{"compound": "monoclinic RhK3Cl6", "space_group": "P2_1/c, #14", "method": "r²SCAN+rVV10", "net magnetization [μB per atom]": 0.00}
{"compound": "rhombohedral CoThH6", "space_group": "R-3m, #166", "method": "DFT (r2SCAN)", "net magnetization [μB per atom]": 0.12}
{"compound": "LiPt2Ga", "space_group": "Fm-3m", "method": "DFT (PBE)", "net magnetization [μB per atom]": 0.00}
{"compound": "rhombohedral Fe2Tc4GeSi", "space_group": "R-3m, #166", "method": "DFT (PBE)", "net magnetization [μB per atom]": 0.00}
{"compound": "α-PbO2-type MgF2", "method": "DFT (r2SCAN)", "net magnetization [μB per atom]": 0.00}
{"compound": "monoclinic Sn3F8", "space_group": "C2/m, #12", "method": "DFT (r2SCAN)", "net magnetization [μB per atom]": 0.00}
{"compound": "C15 CaAl2", "space_group": "Fd-3m", "method": "DFT (PBEsol)", "net magnetization [μB per atom]": 0.00}
{"compound": "monoclinic Mg2GeAs2", "space_group": "Cm, #8", "method": "hybrid DFT (HSE06)", "net magnetization [μB per atom]": 0.00}
{"compound": "tetragonal Ga2Zn2Lu", "space_group": "I4/mmm, #139", "method": "DFT (r2SCAN)", "net magnetization [μB per atom]": 0.00}
{"compound": "trigonal VNaF6", "space_group": "P312, #149", "method": "DFT (r2SCAN)", "net magnetization [μB per atom]": 0.00}
{"compound": "orthorhombic Hg2Sr", "space_group": "Imma, #74", "method": "DFT (r2SCAN)", "net magnetization [μB per atom]": 0.00}
{"compound": "monoclinic CrS2", "space_group": "C2/m, #12", "method": "r²SCAN+rVV10", "net magnetization [μB per atom]": 0.00}
{"compound": "thiogallate-type Al2CdS4", "method": "r²SCAN+rVV10", "net magnetization [μB per atom]": 0.00}
{"compound": "trigonal Ta2LiSe4", "space_group": "P-3m1, #164", "method": "PBE+D3", "net magnetization [μB per atom]": 0.00}
{"compound": "Pb2HfSnO6", "space_group": "R3", "method": "DFT (r2SCAN)", "net magnetization [μB per atom]": 0.00}
{"compound": "rhombohedral Ba3KS3Cl", "space_group": "R3m, #160", "method": "vdW-DF-cx", "net magnetization [μB per atom]": 0.00}
{"compound": "cubic InPd4Tb3", "space_group": "Im-3m, #229", "method": "DFT (r2SCAN)", "remark": "4f moments left out", "net magnetization [μB per atom]": 0.00}
{"compound": "YGaO3", "space_group": "R3c", "method": "DFT (r2SCAN)", "net magnetization [μB per atom]": 0.00}
{"compound": "orthorhombic Pt2KB2", "space_group": "Cmcm, #63", "method": "DFT (r2SCAN)", "net magnetization [μB per atom]": 0.00}
{"compound": "orthorhombic AlNaO2", "space_group": "Pbca, #61", "method": "DFT (r2SCAN)", "net magnetization [μB per atom]": 0.00}
{"compound": "tetragonal Ga8In2Tl2Cu3", "space_group": "I4/mmm, #139", "method": "DFT (PBEsol)", "net magnetization [μB per atom]": 0.00}
{"compound": "trigonal Sn3Pt2PdHf3", "space_group": "P3m1, #156", "method": "r²SCAN+rVV10", "net magnetization [μB per atom]": 0.00}
{"compound": "RbInH2", "space_group": "Cmcm", "method": "DFT (r2SCAN)", "net magnetization [μB per atom]": 0.00}
{"compound": "monoclinic Al3In3Si5O16", "space_group": "P2_1, #4", "method": "DFT (r2SCAN)", "net magnetization [μB per atom]": 0.00}
{"compound": "PtCdIn", "space_group": "R-3m", "method": "DFT (PBE)", "net magnetization [μB per atom]": 0.00}
{"compound": "trigonal W2ScRbO8", "space_group": "P-3m1, #164", "method": "DFT (r2SCAN)", "net magnetization [μB per atom]": 0.00}
{"compound": "hexagonal InPb2Se2Cl", "space_group": "P6_3mc, #186", "method": "r²SCAN+rVV10", "net magnetization [μB per atom]": 0.00}
{"compound": "tetragonal Be4PtIr4Tc", "space_group": "P4/mmm, #123", "method": "DFT (PBEsol)", "net magnetization [μB per atom]": 0.00}
{"compound": "hexagonal Ag2SrH", "space_group": "P-6m2, #187", "method": "DFT (r2SCAN)", "net magnetization [μB per atom]": 0.00}
{"compound": "K3NaAu2P2", "space_group": "P21/m", "method": "r²SCAN+rVV10", "net magnetization [μB per atom]": 0.00}
{"compound": "tetragonal Ti2Sr2O5", "space_group": "P4_2/mmc, #131", "method": "DFT (r2SCAN)", "remark": "the magnetic order is undecided", "net magnetization [μB per atom]": 0.03}
{"compound": "tetragonal GaTi5Sb2", "space_group": "I4/mcm, #140", "method": "DFT (r2SCAN)", "net magnetization [μB per atom]": 0.00}